DFT results

LDA gives a nanosheet of Cu2CrSe4 (space group No. 121) (1L) a VBM depth below vacuum of 4.9 eV.
WC gives a (010) slab of Al2BAs3 (space group No. 44) (17.1 Å thick film) a VBM depth below vacuum of 4.6 eV.
HSEsol gives a (100) slab of In2GaP2As (space group No. 119) (8.2 Å thick film) a VBM depth below vacuum of 5.5 eV.
r2SCAN predicts that a (010) slab of Cs2TlSb (space group No. 11) (4.7 Å thick film) has a VBM depth below vacuum of 2.8 eV.